HfZrO4 (space group P-4m2), +1.5% biaxial strain in the (100) plane by DFT (r2SCAN) -> lowest zone-center optical phonon frequency (negative if imaginary) -53.34 cm-1, average electronic part of the relative permittivity 4.870, zero-frequency electronic refractive index (directional average) 2.207